HSE06 gives the Rh interstitial in monoclinic HfO2 (P21/c, monoclinic) (net spin moment: 0 μB for charge +3, 1 μB for charge +2) (remark: a lower electronic state was found; the host also self-traps holes; such barriers missed their lab check, and real ones can be far lower) a classical capture barrier from the configuration-coordinate curves (hole capture at charge +2) of 0.03 eV and a Marcus capture barrier (hole capture at charge +2) of 0.04 eV.
DD-r2SCAN gives a Nb-on-Ga substitution in GaN (net spin moment: 1 μB for charge +1, 2 μB for charge 0) (remark: from an extrapolated curve; such barriers missed their lab check, and real ones can be far lower) a classical capture barrier from the configuration-coordinate curves (hole capture at charge 0) of 2.28 eV.
HSE06 gives the W interstitial in 4H-SiC (net spin moment: 1 μB for charge +1, 0 μB for charge 0) (remark: such barriers missed their lab check, and real ones can be far lower) a classical capture barrier from the configuration-coordinate curves (electron capture at charge +1) of 0.59 eV, a Marcus capture barrier (electron capture at charge +1) of 0.34 eV and a Marcus capture barrier (hole capture at charge 0) of 1.42 eV.
HSE06 predicts that Si on Ga's site next to a vacancy of O in InGaZnO4 (P2/m) (with its cations ordered, on the O site with 1 Ga + 3 In neighbours at a mean 2.15 Å, net spin 1 μB at charge +2 and 0 μB at charge +1, in a metastable form at charge +1) (remark: one charge is never the lowest (negative U); the pair isn't bound at some charges; such barriers missed their lab check, and real ones can be far lower) has a classical capture barrier from the configuration-coordinate curves (hole capture at charge +1) of 0.74 eV.
HSE06 gives Pt on Hf's site in HfZrO4 (Pc) (net spin 1 μB at charge -1 and 0 μB at charge -2, in a metastable form at charge -2) (remark: one vibration describes it poorly; the host also self-traps holes; such barriers missed their lab check, and real ones can be far lower) a classical capture barrier from the configuration-coordinate curves (hole capture at charge -2) of 1.19 eV and a Marcus capture barrier (hole capture at charge -2) of 0.47 eV.
HISS predicts that a Ga-on-Si substitution neighboring the H interstitial in α-quartz SiO2 (P3221, trigonal) (M_tot = 1 μ_B at q = -1, M_tot = 0 μ_B at q = -2, metastable state at q = -1) (remark: one charge is never the lowest (negative U); the pair isn't bound at some charges; one vibration describes it poorly; such barriers missed their lab check, and real ones can be far lower) has a classical capture barrier from the configuration-coordinate curves (electron capture at charge -1) of 0.01 eV and a Marcus capture barrier (electron capture at charge -1) of 0.01 eV.
r2SCAN gives interstitial C in β-Ga2O3 (C2/m) (net spin 1 μB at charge +3 and 0 μB at charge +2, in a metastable form at charge +3) (remark: one charge is never the lowest (negative U); one vibration describes it poorly; the host also self-traps holes; from an extrapolated curve; such barriers missed their lab check, and real ones can be far lower) a classical capture barrier from the configuration-coordinate curves (hole capture at charge +2) of 0.52 eV and a Marcus capture barrier (hole capture at charge +2) of 0.38 eV.
HSE06 predicts that an O-site vacancy in ZnO (net spin moment: 0 μB for charge +2, 1 μB for charge +1) (remark: one charge is never the lowest (negative U); from an extrapolated curve; such barriers missed their lab check, and real ones can be far lower) has a classical capture barrier from the configuration-coordinate curves (electron capture at charge +2) of 0.04 eV, a Marcus capture barrier (electron capture at charge +2) of 0.06 eV and a Marcus capture barrier (hole capture at charge +1) of 0.13 eV.